DFT results

Crystal, System, Method, Remark, IR band intensity per simulation cell (sum over both field directions parallel to the surface) [km/mol]
"hydroxylated α-cristobalite SiO₂(101) (single silanols, 4.9 OH/nm²)", "band of the O-H stretch of OH bonded to Hf (the 2nd highest in wavenumber of 3 such; one mode per cell) at the reacting site before the step Hf-O-H* + HfCl4 → Hf-O-HfCl3* + HCl (earlier: HfCl4 binds at O-H and loses Cl as HCl, then H2O replaces the grafted group's Cl with OH, releasing HCl (three times)), slab model with a cell area of 1.6 nm²", PBEsol, "not checked against measurements; rough, from few k-points", 140
H-capped (001) face of silicon with 2×1 periodicity, "band of the rock of GeH2 bonded to two Si (one mode per cell) at the reacting site before the step H* + H* → H2(g) (with one atom from each of two neighbouring top atoms that aren't dimerised (GeH-H and GeH-H); each site atom also has an outer H), slab model with a cell area of 2.4 nm²", PBEsol, "not checked against measurements; less sure, as it couples to atoms that were held; rough, from few k-points", 0.0